{"compound": "TiMoN2", "space_group": "P6_3/mmc", "system": "(0001) in-plane biaxial strain of +2%", "method": "MACE-MPA-0 (machine-learned potential)", "volume [Å³/atom]": 10.1}
{"compound": "CuAu-ordered InGaP2", "space_group": "P-4m2", "system": "+1.5% biaxial strain in the (001) plane", "method": "PET-OMat-S (machine-learned potential)", "volume [Å³/atom]": 23.9}